Relaxed structures from a DFT study of an O vacancy holding one H in amorphous Sn-Zn oxide (Sn:Zn = 2:1)

They can include metastable forms and reference structures, such as a clean host or a free molecule. Learned potentials proposed many of the starting structures, and made any amorphous part.

A periodic cell (HO94Sn38Zn19, charge -1), relaxed in r2SCAN:
152
Lattice="12.4077 0 0 0 12.4077 0 0 0 12.4077" pbc="T T T"
O 9.911 6.191 0.027
O 6.66 8.579 0.054
O 1.521 10.212 0.314
O 2.984 1.048 0.364
O 12.283 4.963 0.378
O 8.319 1.488 0.613
O 9.149 8.936 0.6
Sn 2.06 8.269 0.739
O 6.159 11.023 0.672
O 5.237 6.031 0.865
O 2.369 6.253 0.938
Sn 10.812 12.185 0.882
Zn 5.215 7.936 1.119
Zn 11.002 8.726 1.174
O 0.534 12.341 1.175
Sn 6.781 0.425 1.381
O 5.325 1.841 1.393
O 10.299 3.536 1.445
O 3.769 9.096 1.405
O 0.794 2.793 1.527
Sn 7.543 9.732 1.545
Sn 10.67 5.526 1.769
O 7.818 6.676 1.753
O 8.704 11.429 1.847
Zn 1.397 4.727 1.883
Sn 1.927 1.247 2.12
O 7.392 3.781 2.093
Sn 8.867 2.467 2.377
O 11.261 10.562 2.361
O 10.408 0.945 2.524
Sn 6.386 5.371 2.466
Sn 0.939 10.811 2.538
O 2.821 11.638 2.466
O 10.536 7.443 2.606
O 1.417 8.781 2.611
O 5.966 9.012 2.716
Sn 4.441 10.451 2.681
O 12.195 5.214 2.959
O 7.411 1.282 3.13
Zn 4.913 2.601 3.112
O 5.909 11.717 3.062
O 8.491 9.254 3.337
O 2.984 2.137 3.504
O 9.461 5.246 3.549
O 4.966 4.494 3.573
Sn 8.682 7.202 3.562
O 0.718 0.47 3.677
Sn 9.697 10.837 3.661
O 2.131 4.904 3.811
Zn 11.618 1.777 3.914
O 6.767 6.598 4.049
O 9.422 2.559 4.425
O 3.695 7.124 4.485
Zn 5.484 8.06 4.527
O 3.965 9.694 4.472
O 0.901 10.329 4.508
Sn 2.193 8.572 4.551
Sn 6.633 0.237 4.718
O 5.138 1.467 4.695
Sn 0.454 5.382 4.789
O 0.596 7.421 4.939
O 8.553 11.929 4.863
Sn 3.676 5.162 5.021
O 11.819 3.434 5.202
Zn 11.191 8.091 5.191
Sn 9.871 4.353 5.347
O 10.598 10.007 5.266
O 11.206 0.472 5.42
O 9.254 7.556 5.417
Sn 3.303 1.517 5.477
Sn 0.687 12.049 5.633
O 2.726 12.016 5.647
O 3.717 3.408 5.938
O 11.182 5.878 5.931
Sn 9.386 1.072 6.007
O 8.191 5.049 6.183
O 5.879 11.344 6.168
O 7.375 1.421 6.339
O 1.349 1.626 6.268
O 6.337 8.169 6.37
Zn 3.862 10.61 6.4
O 1.365 4.859 6.501
O 2.438 9.079 6.483
Zn 6.982 9.993 6.889
O 9.592 2.822 7.042
O 4.043 5.806 6.978
Sn 8.125 7.069 7.037
Sn 0.435 3.16 7.114
Zn 7.577 3.486 7.156
Sn 10.374 10.195 7.32
O 0.065 10.919 7.265
O 4.226 1.222 7.421
O 11.551 8.469 7.396
O 9.405 12.044 7.439
O 8.577 9.204 7.478
Zn 6.013 0.545 7.591
Zn 5.199 7.301 7.708
Zn 4.262 3.198 7.792
Sn 1.056 9.152 7.847
Sn 11.589 6.384 7.933
O 1.098 7.032 8.098
O 11.609 4.346 8.189
O 9.621 6.474 8.225
O 6.06 3.469 8.277
O 3.507 10.745 8.348
O 6.766 6.377 8.393
O 11.806 1.807 8.461
O 2.444 3.815 8.524
Sn 2.732 5.936 8.517
H 1.617 0.606 8.642
Zn 3.189 0.215 8.738
O 3.628 7.765 8.722
O 6.781 11.91 8.98
Sn 10.217 2.953 9.063
O 8.574 4.218 9.206
O 10.288 10.584 9.341
Sn 8.766 11.958 9.377
Sn 6.517 4.774 9.739
Zn 0.486 0.905 9.848
O 8.959 1.482 9.794
O 1.416 9.472 9.781
Sn 3.624 9.39 9.93
O 4.561 5.409 10.05
O 11.495 6.45 9.956
O 5.62 9.448 9.971
O 3.624 1.857 10.202
Sn 9.602 5.793 10.291
Sn 2.372 3.436 10.49
O 2.001 5.517 10.528
O 9.033 7.814 10.529
O 0.689 2.597 10.911
O 10.523 3.835 10.852
Sn 6.069 11.109 10.919
Zn 9.57 9.606 10.998
O 3.823 11.123 11.087
O 8.145 11.052 11.068
O 6.246 3.269 11.15
O 7.65 5.66 11.151
Zn 7.767 2.08 11.251
Zn 0.161 9.728 11.261
Zn 0.254 6.256 11.425
O 6.124 0.649 11.549
O 3.306 7.914 11.492
Sn 1.997 11.998 11.719
O 11.064 1.188 11.928
Sn 4.713 2.105 11.909
Sn 3.728 5.876 11.864
O 11.032 10.574 12.059
O 3.474 3.816 12.154
Sn 8.152 7.276 12.253
Sn 11.719 3.032 12.398
O 0.132 8.009 12.405

A periodic cell (HO94Sn38Zn19, charge -1), relaxed in HSE06:
152
Lattice="12.4077 0 0 0 12.4077 0 0 0 12.4077" pbc="T T T"
O 9.923 6.168 0.033
O 0.155 8.027 0.007
O 6.7 8.568 0.075
O 1.55 10.224 0.299
O 2.99 1.043 0.403
O 12.281 4.957 0.395
O 8.29 1.477 0.613
O 9.167 8.939 0.602
O 6.224 11.037 0.648
Sn 2.077 8.295 0.746
O 5.224 6.047 0.888
O 2.371 6.282 0.943
Sn 10.838 12.177 0.893
Zn 5.237 7.96 1.119
Zn 11.015 8.714 1.182
O 0.537 12.322 1.203
Sn 6.737 0.447 1.367
O 5.317 1.882 1.386
O 10.293 3.528 1.441
O 3.782 9.106 1.423
O 0.801 2.784 1.517
Sn 7.561 9.742 1.538
O 7.83 6.649 1.74
Sn 10.675 5.503 1.774
Zn 1.39 4.736 1.894
O 8.743 11.402 1.869
Sn 1.913 1.239 2.13
O 7.401 3.777 2.114
Sn 8.86 2.449 2.361
Sn 6.388 5.359 2.446
O 11.274 10.558 2.382
O 10.406 0.959 2.494
O 2.81 11.629 2.488
O 10.531 7.411 2.591
O 1.438 8.806 2.62
Sn 0.938 10.819 2.574
O 5.976 9.052 2.722
Sn 4.423 10.447 2.714
O 12.186 5.19 2.984
O 5.861 11.747 3.033
O 7.402 1.266 3.107
Zn 4.878 2.602 3.127
O 8.495 9.219 3.322
O 2.954 2.122 3.52
O 9.463 5.235 3.541
Sn 8.683 7.177 3.543
O 4.962 4.506 3.56
O 0.708 0.449 3.688
Sn 9.687 10.793 3.658
O 2.128 4.924 3.835
Zn 11.59 1.737 3.902
O 6.77 6.586 4.011
O 9.385 2.546 4.416
O 3.691 7.131 4.48
Zn 5.492 8.042 4.507
O 3.945 9.691 4.487
O 0.904 10.327 4.53
Sn 2.188 8.566 4.564
Sn 6.627 0.239 4.689
O 5.114 1.443 4.691
Sn 0.451 5.371 4.805
O 8.551 11.924 4.826
O 0.599 7.404 4.939
Sn 3.688 5.174 5.01
O 11.758 3.405 5.177
Zn 11.184 8.069 5.215
Sn 9.848 4.341 5.321
O 10.585 9.993 5.267
O 11.201 0.479 5.448
O 9.25 7.524 5.396
Sn 3.289 1.53 5.492
Sn 0.68 12.044 5.645
O 2.71 12.036 5.669
O 3.734 3.42 5.914
O 11.178 5.85 5.932
Sn 9.363 1.057 5.991
O 5.899 11.336 6.131
O 8.207 5.049 6.185
O 7.364 1.4 6.307
O 1.323 1.617 6.267
O 6.36 8.143 6.345
Zn 3.837 10.616 6.407
O 1.292 4.762 6.511
O 2.413 9.078 6.493
Zn 7.008 9.966 6.803
O 9.575 2.791 7.042
Sn 0.295 3.102 7.045
O 4.005 5.837 6.959
Sn 8.149 7.062 7.035
Zn 7.596 3.497 7.18
Sn 10.375 10.187 7.316
O 0.052 10.893 7.255
O 4.221 1.244 7.419
O 11.549 8.447 7.402
O 8.593 9.187 7.442
O 9.376 12.021 7.413
Zn 6 0.517 7.553
Zn 5.214 7.284 7.69
Zn 4.284 3.228 7.771
Sn 1.034 9.122 7.846
Sn 11.596 6.344 7.934
O 1.103 7 8.087
O 11.558 4.316 8.174
O 9.635 6.481 8.231
O 6.072 3.521 8.282
O 6.788 6.382 8.382
O 3.55 10.765 8.358
O 11.775 1.8 8.463
H 1.605 0.631 8.631
O 2.571 3.907 8.577
Sn 2.767 5.969 8.562
Zn 3.186 0.231 8.741
O 3.648 7.787 8.725
O 6.771 11.952 8.995
Sn 10.198 2.947 9.073
O 8.585 4.226 9.218
O 10.266 10.591 9.317
Sn 8.755 11.961 9.349
O 8.962 1.47 9.794
Sn 6.521 4.802 9.751
O 1.428 9.473 9.756
Zn 0.489 0.929 9.868
Sn 3.635 9.413 9.929
O 11.51 6.395 9.951
O 5.62 9.471 10.01
O 4.604 5.486 10.09
O 3.588 1.857 10.246
Sn 9.615 5.788 10.296
Sn 2.377 3.466 10.495
O 2.021 5.55 10.557
O 9.078 7.805 10.551
O 0.693 2.638 10.903
O 10.52 3.817 10.858
Sn 6.079 11.137 10.912
Zn 9.565 9.626 10.999
O 8.144 11.067 11.033
O 6.239 3.275 11.134
O 7.669 5.679 11.142
O 3.829 11.137 11.085
Zn 7.754 2.073 11.245
Zn 0.19 9.748 11.273
Zn 0.258 6.267 11.446
O 3.315 7.941 11.504
O 6.09 0.662 11.562
Sn 2.034 12.009 11.732
Sn 4.705 2.134 11.909
Sn 3.73 5.906 11.879
O 11.091 1.188 11.955
O 3.486 3.842 12.14
O 11.042 10.594 12.056
Sn 8.189 7.275 12.263
Sn 11.722 3.033 12.401

A periodic cell (HO94Sn38Zn19, charge +1), relaxed in r2SCAN:
152
Lattice="12.4077 0 0 0 12.4077 0 0 0 12.4077" pbc="T T T"
Sn 11.719 3.103 0.046
O 0.107 8.021 0.024
O 6.71 8.553 0.046
O 9.954 6.229 0.071
O 1.546 10.224 0.121
O 2.944 1.055 0.334
O 12.29 5.013 0.436
O 9.227 8.966 0.476
O 8.355 1.461 0.612
Sn 2.086 8.313 0.709
O 6.206 11.015 0.651
O 5.232 6.048 0.846
O 2.363 6.287 0.911
Sn 10.775 12.259 0.941
Zn 5.24 7.947 1.124
O 0.52 12.324 1.144
Zn 10.979 8.555 1.203
O 3.809 9.159 1.299
Sn 6.76 0.446 1.362
O 5.29 1.84 1.402
O 10.262 3.557 1.428
Sn 7.592 9.725 1.491
O 0.761 2.794 1.577
Sn 10.649 5.521 1.832
O 7.826 6.666 1.773
O 8.786 11.43 1.81
Zn 1.39 4.757 1.915
O 7.38 3.782 2.03
Sn 1.919 1.244 2.111
O 11.255 10.555 2.257
Sn 8.848 2.492 2.392
Sn 6.36 5.353 2.444
O 2.802 11.63 2.425
O 10.435 1.029 2.529
O 1.445 8.847 2.566
Sn 0.912 10.854 2.586
O 10.528 7.426 2.706
O 5.979 9.029 2.692
Sn 4.437 10.451 2.662
O 12.162 5.151 3.014
O 5.885 11.744 3.024
O 7.405 1.287 3.116
Zn 4.881 2.567 3.137
O 8.506 9.228 3.272
O 2.962 2.101 3.524
O 4.957 4.463 3.559
O 9.426 5.22 3.576
Sn 8.632 7.171 3.605
Sn 9.707 10.793 3.643
O 0.7 0.44 3.665
O 2.123 4.889 3.825
Zn 11.646 1.819 3.943
O 6.717 6.574 4.041
O 9.44 2.563 4.429
O 3.956 9.68 4.443
O 3.683 7.112 4.477
Zn 5.463 8.056 4.515
Sn 2.185 8.562 4.532
O 0.853 10.306 4.525
Sn 6.63 0.222 4.691
O 5.133 1.457 4.736
Sn 0.462 5.366 4.825
O 8.557 11.913 4.818
O 0.59 7.411 4.901
Sn 3.691 5.146 5.004
Zn 11.171 8.052 5.148
O 10.59 9.979 5.245
O 11.861 3.423 5.266
O 11.205 0.462 5.409
Sn 9.892 4.337 5.379
O 9.217 7.572 5.439
Sn 3.286 1.481 5.502
Sn 0.667 12.037 5.649
O 2.704 11.988 5.586
O 3.65 3.386 5.935
O 11.178 5.886 5.938
Sn 9.383 1.058 5.973
O 5.879 11.328 6.142
O 8.204 5.032 6.196
O 7.385 1.408 6.312
O 1.356 1.557 6.397
O 6.339 8.13 6.367
Zn 3.844 10.613 6.373
O 2.428 9.072 6.461
O 1.37 4.903 6.563
Zn 6.978 9.956 6.821
O 4.061 5.752 6.972
O 9.62 2.777 7.055
Sn 8.117 7.04 7.061
Sn 0.51 3.156 7.2
Zn 7.603 3.492 7.2
Sn 10.357 10.184 7.304
O 0.029 10.921 7.276
O 11.513 8.466 7.396
O 9.382 12.022 7.414
Zn 6.013 0.583 7.518
O 4.187 1.198 7.466
O 8.562 9.213 7.516
Zn 5.199 7.256 7.71
Zn 4.274 3.204 7.756
Sn 1.024 9.148 7.798
Sn 11.573 6.374 7.944
O 1.062 7.053 8.098
O 11.613 4.32 8.206
O 9.615 6.427 8.233
O 6.058 3.44 8.287
O 3.456 10.748 8.31
Sn 2.678 5.919 8.439
O 6.766 6.353 8.42
O 2.401 3.753 8.505
O 11.876 1.773 8.616
O 3.614 7.734 8.684
Zn 3.581 0.131 9
O 6.685 11.967 8.986
Sn 10.228 2.925 9.063
O 8.568 4.166 9.195
Sn 8.671 11.975 9.31
O 10.239 10.607 9.369
O 1.401 9.479 9.722
O 8.983 1.452 9.826
Sn 6.507 4.75 9.757
Sn 3.581 9.368 9.879
O 11.478 6.451 9.975
O 5.566 9.452 10.022
O 4.564 5.385 10.051
O 3.577 1.806 10.202
Zn 0.088 0.957 10.282
Sn 9.6 5.726 10.295
Sn 2.37 3.445 10.476
O 1.997 5.516 10.481
O 8.925 7.695 10.477
Zn 9.337 9.483 10.816
O 10.508 3.826 10.87
Sn 6.041 11.121 10.926
H 10.883 11.21 10.934
O 3.78 11.273 10.906
O 0.689 2.697 11.009
O 8.11 11.028 11.002
O 6.228 3.237 11.149
O 7.684 5.546 11.209
Zn 0.181 9.585 11.219
Zn 7.778 2.097 11.266
Zn 0.259 6.237 11.426
O 3.263 7.925 11.437
O 6.105 0.649 11.576
Sn 1.961 12.039 11.662
Sn 3.72 5.891 11.836
O 11.082 10.815 11.809
O 11.135 1.199 11.895
Sn 4.693 2.111 11.918
O 3.468 3.815 12.133
Sn 8.158 7.204 12.27

A periodic cell (HO94Sn38Zn19, charge +1), relaxed in HSE06:
152
Lattice="12.4077 0 0 0 12.4077 0 0 0 12.4077" pbc="T T T"
O 0.134 8.049 0.022
Sn 11.712 3.095 0.051
O 9.963 6.207 0.064
O 6.747 8.544 0.068
O 1.604 10.232 0.06
O 2.945 1.051 0.364
O 12.282 5 0.448
O 9.24 8.963 0.463
O 8.305 1.465 0.614
O 6.283 11.04 0.626
Sn 2.102 8.347 0.709
O 5.216 6.063 0.874
O 2.359 6.324 0.915
Sn 10.808 12.235 0.965
Zn 5.266 7.971 1.131
Zn 10.989 8.547 1.194
O 0.529 12.289 1.176
Sn 6.7 0.482 1.347
O 3.822 9.169 1.318
O 5.268 1.891 1.394
O 10.242 3.552 1.415
Sn 7.621 9.742 1.476
O 0.763 2.775 1.564
Sn 10.646 5.498 1.828
O 7.839 6.623 1.759
O 8.861 11.402 1.818
Zn 1.38 4.76 1.919
Sn 1.908 1.232 2.121
O 7.372 3.768 2.091
O 11.281 10.55 2.3
Sn 8.84 2.471 2.379
Sn 6.352 5.343 2.439
O 10.44 1.052 2.499
O 2.793 11.624 2.452
O 1.467 8.88 2.572
Sn 0.914 10.867 2.649
O 10.519 7.393 2.668
O 5.996 9.075 2.695
Sn 4.422 10.448 2.69
O 12.145 5.119 3.024
O 5.833 11.778 2.993
O 7.405 1.255 3.093
Zn 4.847 2.581 3.158
O 8.52 9.199 3.246
O 2.933 2.085 3.541
O 4.942 4.484 3.563
O 9.433 5.214 3.573
Sn 8.637 7.15 3.58
Sn 9.707 10.752 3.646
O 0.692 0.424 3.686
O 2.115 4.911 3.829
Zn 11.617 1.785 3.942
O 6.724 6.576 4.003
O 9.408 2.549 4.424
O 3.675 7.111 4.48
Zn 5.466 8.04 4.5
Sn 2.181 8.547 4.537
O 3.939 9.671 4.451
O 0.861 10.302 4.564
Sn 6.627 0.216 4.663
O 5.114 1.427 4.728
Sn 0.449 5.359 4.822
O 8.561 11.904 4.786
O 0.586 7.397 4.886
Sn 3.674 5.149 5.01
Zn 11.164 8.034 5.187
O 11.803 3.395 5.254
O 10.581 9.969 5.257
O 11.202 0.465 5.441
Sn 9.873 4.324 5.356
O 9.212 7.548 5.414
Sn 3.282 1.488 5.517
O 2.688 12.006 5.618
Sn 0.66 12.035 5.674
O 3.682 3.386 5.92
O 11.176 5.86 5.941
Sn 9.364 1.044 5.963
O 5.901 11.315 6.105
O 8.222 5.038 6.198
O 7.377 1.375 6.277
O 6.363 8.111 6.348
O 1.342 1.556 6.404
Zn 3.824 10.607 6.372
O 1.327 4.811 6.527
O 2.413 9.053 6.461
Zn 7.006 9.933 6.761
O 4.017 5.778 6.963
O 9.597 2.749 7.06
Sn 0.409 3.125 7.135
Sn 8.139 7.037 7.056
Zn 7.624 3.523 7.241
Sn 10.366 10.178 7.311
O 0.025 10.893 7.276
O 11.52 8.446 7.403
O 9.366 12.002 7.399
Zn 6.007 0.55 7.478
O 4.188 1.209 7.472
O 8.584 9.197 7.489
Zn 5.211 7.24 7.684
Zn 4.274 3.222 7.758
Sn 1.018 9.11 7.79
Sn 11.58 6.342 7.947
O 1.074 7.006 8.075
O 11.581 4.299 8.191
O 9.628 6.434 8.234
O 6.057 3.497 8.291
O 3.498 10.743 8.309
O 6.785 6.357 8.408
O 2.481 3.849 8.546
Sn 2.724 5.949 8.509
O 11.861 1.779 8.611
O 3.639 7.755 8.692
Zn 3.588 0.136 9.005
O 6.689 12.003 8.995
Sn 10.217 2.92 9.067
O 8.578 4.171 9.201
Sn 8.673 11.984 9.291
O 10.229 10.613 9.36
O 1.42 9.464 9.689
O 8.988 1.446 9.826
Sn 6.499 4.782 9.767
Sn 3.594 9.389 9.879
O 11.486 6.403 9.97
O 4.584 5.455 10.084
O 5.563 9.48 10.072
O 3.541 1.83 10.231
Zn 0.092 0.974 10.292
Sn 9.606 5.715 10.296
Sn 2.355 3.479 10.484
O 2.009 5.551 10.521
O 8.946 7.676 10.488
Zn 9.305 9.479 10.791
O 10.502 3.808 10.87
Sn 6.054 11.158 10.915
O 3.784 11.316 10.872
O 0.68 2.726 11.003
O 8.11 11.04 10.967
H 10.862 11.202 10.955
O 6.213 3.248 11.132
O 7.692 5.555 11.2
Zn 0.215 9.61 11.206
Zn 7.766 2.107 11.261
O 3.28 7.952 11.447
Zn 0.252 6.254 11.452
O 6.059 0.667 11.586
Sn 1.989 12.058 11.664
O 11.106 10.82 11.818
O 11.152 1.19 11.932
Sn 4.675 2.147 11.912
Sn 3.716 5.922 11.858
O 3.467 3.844 12.121
Sn 8.185 7.197 12.277

A periodic cell (HO94Sn38Zn19, charge +1), relaxed in r2SCAN:
152
Lattice="12.4077 0 0 0 12.4077 0 0 0 12.4077" pbc="T T T"
Sn 11.726 3.109 0.047
O 0.086 8.052 0.016
O 6.668 8.56 0.045
O 9.942 6.215 0.094
O 2.973 1.055 0.341
O 12.31 5.015 0.44
O 8.375 1.447 0.612
Sn 2.058 8.36 0.645
O 9.169 8.934 0.622
O 6.138 11.016 0.658
O 5.212 6.029 0.838
O 2.356 6.332 0.865
Sn 10.781 12.205 0.877
Zn 5.206 7.921 1.12
O 0.545 12.253 1.131
Zn 10.982 8.661 1.266
O 3.786 9.158 1.266
Sn 6.799 0.416 1.381
O 5.318 1.815 1.401
O 10.307 3.551 1.468
Sn 7.523 9.711 1.535
O 0.773 2.785 1.585
Sn 10.657 5.539 1.843
O 7.803 6.669 1.766
Zn 1.395 4.771 1.91
O 8.658 11.418 1.866
O 7.415 3.781 1.992
Sn 1.922 1.229 2.104
Sn 8.865 2.473 2.376
Sn 6.366 5.329 2.418
O 11.224 10.556 2.355
O 2.776 11.62 2.416
O 10.429 0.969 2.485
O 1.41 8.899 2.519
Sn 4.422 10.464 2.62
O 5.925 9.002 2.687
Sn 0.864 10.891 2.683
O 10.53 7.459 2.755
O 12.192 5.217 3.012
O 5.881 11.73 3.047
O 7.397 1.304 3.135
Zn 4.889 2.527 3.128
O 8.423 9.22 3.344
O 2.969 2.064 3.53
O 4.964 4.425 3.532
O 9.433 5.217 3.568
Sn 8.606 7.163 3.598
O 0.693 0.426 3.675
Sn 9.643 10.782 3.656
O 2.126 4.85 3.84
Zn 11.607 1.794 3.925
O 6.701 6.535 4.033
O 9.487 2.539 4.414
O 3.697 7.084 4.394
O 3.939 9.686 4.398
Zn 5.465 8.046 4.488
Sn 2.213 8.536 4.46
O 0.869 10.284 4.59
Sn 6.625 0.222 4.707
O 5.139 1.466 4.759
Sn 0.473 5.355 4.84
O 8.543 11.922 4.849
O 0.615 7.411 4.913
Sn 3.721 5.125 4.976
Zn 11.149 8.032 5.042
O 10.57 9.971 5.241
O 11.887 3.424 5.263
O 11.218 0.479 5.432
Sn 9.896 4.327 5.369
O 9.214 7.532 5.429
Sn 3.294 1.474 5.515
O 2.703 11.983 5.609
Sn 0.665 12.051 5.683
O 11.18 5.874 5.929
Sn 9.389 1.051 6.002
O 3.643 3.382 5.956
O 8.21 5.017 6.192
O 5.851 11.327 6.167
O 7.388 1.418 6.321
O 6.307 8.127 6.334
O 1.368 1.554 6.418
O 2.512 8.983 6.409
Zn 3.843 10.592 6.355
O 1.349 4.925 6.616
Zn 6.946 9.945 6.83
O 4.035 5.771 6.933
Sn 8.108 7.038 7.048
O 9.626 2.783 7.054
Sn 0.5 3.147 7.215
Zn 7.599 3.481 7.189
O 11.485 8.415 7.297
Sn 10.314 10.136 7.29
O 0.055 10.884 7.262
O 9.388 12.008 7.418
O 4.214 1.159 7.49
O 8.523 9.169 7.478
Zn 6.064 0.579 7.56
Sn 0.99 9.059 7.592
Zn 5.182 7.239 7.663
Zn 4.277 3.164 7.779
Sn 11.55 6.362 7.935
O 1.046 7.072 8.146
O 11.6 4.319 8.206
O 6.061 3.435 8.288
O 9.597 6.447 8.252
O 3.341 10.688 8.324
Sn 2.657 5.891 8.41
O 6.749 6.351 8.39
O 2.41 3.726 8.508
O 11.873 1.782 8.618
O 3.604 7.724 8.668
Zn 3.625 0.095 9.016
O 6.771 11.963 9.003
Sn 10.222 2.943 9.077
O 8.568 4.181 9.208
O 10.266 10.534 9.308
H 1.199 10.59 9.419
Sn 8.774 11.941 9.357
O 1.134 9.629 9.578
Sn 6.524 4.758 9.746
O 9.013 1.447 9.827
Sn 3.719 9.341 9.865
O 4.575 5.382 10.037
O 11.496 6.437 9.966
O 5.676 9.476 9.952
O 3.612 1.81 10.216
Zn 0.032 0.949 10.303
Sn 9.607 5.773 10.314
Sn 2.382 3.432 10.483
O 2.003 5.507 10.462
O 9.046 7.793 10.551
O 3.859 11.295 10.839
O 10.513 3.844 10.882
Sn 6.116 11.136 10.922
O 0.705 2.684 11.015
Zn 9.531 9.59 10.996
O 8.157 11.055 11.063
O 6.268 3.26 11.159
O 7.678 5.636 11.165
Zn 7.794 2.073 11.259
Zn 12.395 9.705 11.294
Zn 0.251 6.257 11.44
O 3.255 7.95 11.368
O 6.149 0.665 11.571
Sn 2.01 12.072 11.643
Sn 3.719 5.892 11.81
O 11.166 1.212 11.896
Sn 4.739 2.127 11.92
O 10.937 10.712 11.972
O 3.483 3.819 12.136
Sn 8.167 7.259 12.273
O 1.624 10.197 12.267

A periodic cell (HO94Sn38Zn19, charge +1), relaxed in HSE06:
152
Lattice="12.4077 0 0 0 12.4077 0 0 0 12.4077" pbc="T T T"
Sn 11.724 3.108 0.043
O 0.112 8.075 0.022
O 9.95 6.194 0.091
O 6.7 8.55 0.068
O 2.97 1.046 0.37
O 12.305 5.007 0.455
O 8.332 1.451 0.614
O 9.177 8.938 0.623
O 6.202 11.035 0.628
Sn 2.076 8.386 0.651
O 5.199 6.045 0.867
O 2.362 6.367 0.878
Sn 10.827 12.195 0.889
Zn 5.224 7.947 1.125
O 0.547 12.23 1.161
Zn 10.987 8.653 1.268
O 3.795 9.179 1.284
Sn 6.765 0.432 1.375
O 5.304 1.84 1.394
O 10.293 3.541 1.454
Sn 7.535 9.722 1.533
O 0.778 2.767 1.559
Sn 10.655 5.514 1.839
O 7.813 6.637 1.753
Zn 1.382 4.767 1.92
O 8.673 11.397 1.895
O 7.405 3.773 2.03
Sn 1.907 1.215 2.113
Sn 8.85 2.459 2.36
Sn 6.361 5.322 2.415
O 11.231 10.556 2.381
O 2.764 11.617 2.447
O 10.421 0.979 2.452
O 1.432 8.913 2.53
O 10.525 7.42 2.722
O 5.932 9.038 2.694
Sn 4.401 10.462 2.657
Sn 0.865 10.887 2.712
O 12.169 5.173 3.028
O 5.849 11.742 3.02
O 7.388 1.286 3.118
Zn 4.854 2.537 3.14
O 8.433 9.185 3.329
O 2.932 2.058 3.543
O 4.95 4.444 3.534
O 9.431 5.205 3.557
Sn 8.613 7.142 3.575
O 0.679 0.409 3.689
Sn 9.631 10.746 3.655
O 2.121 4.88 3.841
Zn 11.57 1.749 3.914
O 6.711 6.533 4.002
O 9.44 2.524 4.404
O 3.69 7.088 4.404
O 3.918 9.68 4.413
Zn 5.471 8.03 4.474
Sn 2.206 8.524 4.474
O 0.872 10.28 4.604
Sn 6.618 0.217 4.681
O 5.104 1.418 4.735
Sn 0.463 5.341 4.84
O 8.539 11.913 4.823
O 0.614 7.392 4.909
Sn 3.705 5.132 4.981
Zn 11.143 8.014 5.083
O 11.805 3.383 5.229
O 10.557 9.96 5.247
Sn 9.868 4.315 5.338
O 9.215 7.498 5.406
O 11.21 0.48 5.461
Sn 3.281 1.485 5.526
O 2.686 12.002 5.64
Sn 0.656 12.038 5.691
O 3.693 3.382 5.93
O 11.177 5.837 5.932
Sn 9.364 1.038 5.988
O 5.867 11.317 6.139
O 8.223 5.02 6.194
O 7.373 1.397 6.287
O 6.336 8.113 6.31
O 1.343 1.546 6.417
O 2.486 8.99 6.417
Zn 3.819 10.599 6.369
O 1.295 4.781 6.57
Zn 6.976 9.927 6.772
O 3.986 5.808 6.925
Sn 8.136 7.036 7.045
O 9.603 2.755 7.055
Sn 0.342 3.091 7.114
Zn 7.614 3.498 7.214
O 0.048 10.848 7.25
O 11.492 8.387 7.309
Sn 10.326 10.132 7.291
O 8.549 9.153 7.446
O 9.367 11.99 7.395
Zn 6.053 0.549 7.521
O 4.211 1.178 7.491
Zn 5.198 7.232 7.626
Sn 0.979 9.015 7.602
Zn 4.29 3.193 7.77
Sn 11.565 6.32 7.936
O 1.076 7.007 8.104
O 11.555 4.291 8.19
O 6.068 3.493 8.294
O 9.616 6.455 8.255
O 6.768 6.361 8.374
O 3.372 10.695 8.351
Sn 2.743 5.935 8.52
O 11.838 1.779 8.604
O 2.555 3.857 8.569
O 3.637 7.769 8.678
Zn 3.62 0.117 9.018
O 6.774 11.996 9.006
Sn 10.2 2.941 9.086
O 8.576 4.195 9.218
O 10.254 10.548 9.29
Sn 8.773 11.953 9.33
H 1.229 10.568 9.389
O 1.133 9.616 9.558
O 9.01 1.445 9.825
Sn 6.525 4.794 9.753
Sn 3.76 9.365 9.888
O 11.513 6.39 9.958
O 5.702 9.508 9.99
O 4.601 5.479 10.071
Zn 0.042 0.971 10.302
O 3.573 1.811 10.255
Sn 9.617 5.775 10.313
Sn 2.381 3.462 10.492
O 2.022 5.549 10.525
O 9.086 7.788 10.572
O 3.875 11.307 10.849
O 10.508 3.832 10.882
Sn 6.141 11.175 10.917
O 0.697 2.722 10.99
Zn 9.521 9.611 10.996
O 8.169 11.085 11.032
O 6.249 3.279 11.142
O 7.69 5.661 11.15
Zn 7.772 2.075 11.253
Zn 0.015 9.73 11.303
O 3.282 7.981 11.383
Zn 0.249 6.275 11.465
O 6.12 0.688 11.568
Sn 2.051 12.081 11.637
Sn 3.722 5.917 11.843
O 11.193 1.209 11.914
Sn 4.731 2.15 11.92
O 10.949 10.718 11.981
O 3.496 3.841 12.121
Sn 8.196 7.26 12.282
O 1.657 10.212 12.253
